* gaseous RuBr(CO)4⁻, singlet, anion of: bromotetracarbonylruthenium: ωB97X-D3(BJ) largest C-Ru-C angle 120 degrees